When the initial uptake of Co(CO)3(NO) with no inhibitor on clean TiN(100) versus amorphous SiO$_2$ with a surface OH density of 4.1 per nm² (precursor at 10 Pa) is calculated with transition-state theory on r2SCAN+rVV10 (no better than guessing on published processes) (remark: this method missed its lab check on sticking probabilities; first steps on ideal surfaces, not a film's selectivity; one patch of a glass that a learned potential made; the slab has a lower form; this approach missed its lab check on selectivity; uptake on TiN(100) may be too high), the log10 of the uptake rate on TiN(100) over that on SiO2 (150 °C) is 14.7, the log10 of the uptake rate on TiN(100) over that on SiO2 (250 °C) is 12.6 and the log10 of the uptake rate on TiN(100) over that on SiO2 (350 °C) is 11.0.